Ge3Si5 (Cm), under uniaxial strain of +1.5% in the [100] direction, other dimensions fixed / GFN1-xTB (tight binding) / hole conductivity effective mass (directional harmonic mean): 0.190 m_0 / strain energy per atom: 2.289 meV per atom / stress along the uniaxial loading direction (positive for tension): 2.125 GPa
Pb3HfTi2O9 (Cmmm) / AM05 (remark: doubtful) / hole conductivity effective mass (directional harmonic mean): 0.457 m_0
CdZn3O4 (Pm), (001) biaxial strain, ε = +1.5% / r²SCAN / hole conductivity effective mass (directional harmonic mean): 0.414 m_0
antimony(III) telluride, free-standing 2D crystal / revPBE (remark: doubtful) / hole conductivity effective mass (directional harmonic mean): 0.531 m_0
Sn4TeS3Se4 (P3m1) / LDA / hole conductivity effective mass (directional harmonic mean): 0.607 m_0
LaYSc2O6 (P-3m1), (10-10) biaxial strain, ε = +2% / LDA / hole conductivity effective mass (directional harmonic mean): 1.496 m_0
CsLiSO (P3m1) / PBE+SOC (remark: doubtful) / hole conductivity effective mass (directional harmonic mean): 6.258 m_0
Zr4Co4Sb3P (P-43m) / GGA-PBE / hole conductivity effective mass (directional harmonic mean): 1.652 m_0 / Hill shear modulus: 77.47 GPa / Young's modulus E in the Hill approximation: 196.3 GPa / single-crystal elastic constant C11: 269.9 GPa / single-crystal elastic constant C12: 75.97 GPa
potassium germanium iodide (Pm-3m) / TPSS / hole conductivity effective mass (directional harmonic mean): 0.054 m_0
PbAl2ZrO6 (R32) / r²SCAN / hole conductivity effective mass (directional harmonic mean): 1.305 m_0
anatase TiO2 (I41/amd) / AM05 / hole conductivity effective mass (directional harmonic mean): 1.428 m_0 [experimental value: hole mass 0.8 m_e (anatase, 298 K)]
HgZn3S2Se2 (Pmm2) / PBEsol+D3(BJ) / hole conductivity effective mass (directional harmonic mean): 0.236 m_0
Ge2Si3 (C2/m) / GFN1-xTB (tight binding) (remark: doubtful: the gap is so narrow that the bands may be inverted) / hole conductivity effective mass (directional harmonic mean): 0.197 m_0
Mg2SnGeO6 (R3) / mBJ / hole conductivity effective mass (directional harmonic mean): 2.295 m_0
Li4Br3Cl (Pm-3m) / GGA-PBE / hole conductivity effective mass (directional harmonic mean): 1.179 m_0
lutetium tantalate (P-4m2) / GGA-PBE / hole conductivity effective mass (directional harmonic mean): 1.443 m_0
Al2PSb (R3m) / GLLB-SC / hole conductivity effective mass (directional harmonic mean): 0.256 m_0
TiSn2S4Se2 (P3m1) / r2SCAN+D3(BJ) / hole conductivity effective mass (directional harmonic mean): 0.216 m_0
AlSc4InN6 (C2/m) / GGA-PBEsol / hole conductivity effective mass (directional harmonic mean): 0.491 m_0
Tl2Al2SSe3 (P3m1), uniaxial strain ∥ [1-100]: -1.6% / PBEsol+D3 / hole conductivity effective mass (directional harmonic mean): 0.388 m_0
HfSi3O8 (C2) / optB88-vdW (remark: doubtful) / hole conductivity effective mass (directional harmonic mean): 4.118 m_0
W3MoO12 (P4mm) / WC (remark: doubtful) / hole conductivity effective mass (directional harmonic mean): 1.665 m_0
BaAl2TiO6 (P4/mmm), with the lattice vectors of SrAl2TiO6 / GGA-PBEsol / hole conductivity effective mass (directional harmonic mean): 1.612 m_0
double perovskite cesium sodium yttrium chloride / GGA-PBE (remark: doubtful) / hole conductivity effective mass (directional harmonic mean): 1.961 m_0
niobium(V) oxide (Pmm2), (001) biaxial strain, ε = +1.5% / GGA-PBE / hole conductivity effective mass (directional harmonic mean): 1.938 m_0 / strain energy per atom: 5.393 meV per atom / mean in-plane stress σ∥ (positive = tensile): 4.812 GPa
Ge7Si3 (R3m), at 2 GPa / rSCAN / hole conductivity effective mass (directional harmonic mean): 0.127 m_0
Sn4S5Se3 (P3m1), (0001) biaxial strain, ε = +2% / LDA (remark: doubtful: the gap is so narrow that the bands may be inverted) / hole conductivity effective mass (directional harmonic mean): 0.676 m_0
MgZnCl4 (C2/m), under biaxial strain of +1.6% in the (100) plane, other dimensions fixed / PBEsol+D3 (remark: doubtful) / hole conductivity effective mass (directional harmonic mean): 1.062 m_0
InAlPSb (R3m), at 3 GPa / GGA-PBEsol (remark: doubtful: the gap is so narrow that the bands may be inverted) / hole conductivity effective mass (directional harmonic mean): 0.145 m_0
beta-bismuth monoiodide, (001) biaxial strain, ε = +1.5% / revPBE+D3 / hole conductivity effective mass (directional harmonic mean): 0.616 m_0 / strain energy per atom: 2.866 meV per atom / mean in-plane stress σ∥ (positive = tensile): 0.711 GPa
BaSrZr2O6 (Fm-3m) / GGA-PBEsol (remark: doubtful) / hole conductivity effective mass (directional harmonic mean): 1.219 m_0
ZrO2 (P42/nmc) / GGA-PBEsol (remark: doubtful) / hole conductivity effective mass (directional harmonic mean): 1.570 m_0